- orthorhombic ordered Cd0.25Zn0.75S0.25Te0.75 in Pmm2: HSE06 theoretical E_gap 1.88 eV
- tetragonal Cl4 K2 O2 Os1 in I4/mmm, (101) surface, 10.8 Å thick film: HISS (remark: doubtful: the cells may differ in a second way, such as a distortion that only some of them made, so their differences needn't come from the stated change) theoretical E_gap 4.18 eV
- tetragonal palladium aluminum silicide (PdAl4Si) in I41/amd, (110) surface, 4.2 Å thick film: r²SCAN+SOC theoretical E_gap 0.00 eV
- orthorhombic Ge1 La1 N1 Ni2 in Cmcm: HSE06 theoretical E_gap 0.00 eV